Task: estimate the DFT-LDA result for D022 TiAl3 (space group I4/mmm, no. 139).
Answer: density of states within about 0.2 eV of the Fermi level 0.423 states/eV per atom and mean Fermi velocity 4.693 10⁵ m/s